Simulation summary

BaPdCd2 [Cmcm, No. 63], (041)-oriented surface by r2SCAN meta-GGA → work function Φ 3.05 eV
V6Mo [R-3, No. 148], (70-71)-oriented surface by r2SCAN meta-GGA → work function Φ 3.97 eV
Nb2Mn3Ir [P6_3/mmc, No. 194], (10-10)-oriented surface by r2SCAN meta-GGA → work function Φ 4.02 eV
Ti3Zn2Al2 [I4/mmm, No. 139], (001)-oriented surface by r2SCAN meta-GGA → work function Φ 3.83 eV
La2RhAu [P2_1/m, No. 11], (11-2)-oriented surface by r2SCAN meta-GGA → work function Φ 2.96 eV
La3ZnGa2 [P-3m1, No. 164], (01-14)-oriented surface by r2SCAN meta-GGA → work function Φ 2.90 eV
PuPd8 [I4/mmm], (301) surface by r2SCAN meta-GGA → work function Φ 4.56 eV
Zr2CuGe4 [Cmcm, No. 63], (041)-oriented surface by r2SCAN meta-GGA → work function Φ 4.79 eV
Y5N4 [P-3m1, No. 164], (01-12)-oriented surface by DFT-LDA → work function Φ 2.83 eV
NiZnSb [F-43m, No. 216], (100)-oriented surface, without spin polarization by DFT (PBEsol) → work function Φ 4.38 eV
Er3TlS [Pnma], (203) surface by r2SCAN meta-GGA → work function Φ 3.36 eV
Sc2RuAl3 [P6_3/mmc, No. 194], (21-30)-oriented surface by r2SCAN+rVV10 → work function Φ 3.85 eV
MnAu5 [Pmmn, No. 59], (121)-oriented surface by r2SCAN meta-GGA → work function Φ 4.70 eV
Ca2Ag5 [Ibam, No. 72], (110)-oriented surface by r2SCAN meta-GGA → work function Φ 2.94 eV
Mn2Ga5 [P4/mbm, No. 127], (310)-oriented surface by r2SCAN meta-GGA → work function Φ 4.36 eV
Mg3Ag4 [I4/mmm, No. 139], (112)-oriented surface by r2SCAN meta-GGA → work function Φ 3.99 eV
Co2P [Pnma, No. 62], (111)-oriented surface by r2SCAN meta-GGA → work function Φ 4.69 eV
Y3Cu2Al7 [R-3m, No. 166], (10-14)-oriented surface by r2SCAN meta-GGA → work function Φ 3.43 eV
LaTaN3 [C2/m, No. 12], (100)-oriented surface by r2SCAN meta-GGA → work function Φ 2.87 eV
Zr2NiCu [P21/m], (10-1) surface, no spin by r2SCAN meta-GGA → work function Φ 3.63 eV
MnFe4 [Fmmm, No. 69], (110)-oriented surface by r2SCAN meta-GGA → work function Φ 4.02 eV
Pr3Cu4Si4 [Immm, No. 71], (112)-oriented surface by r2SCAN meta-GGA → work function Φ 3.61 eV
Fe3Pt [P6_3/mmc, No. 194], (10-10)-oriented surface by r2SCAN meta-GGA → work function Φ 4.66 eV
Pt2In [I4_1/amd, No. 141], (001)-oriented surface by r2SCAN meta-GGA → work function Φ 4.46 eV